When Na₂RuBr₆ in R-3 is calculated with OFR2 (remark: doubtful: it includes the strain energy of another functional's geometry), the formation energy per atom is -1.06 eV/atom.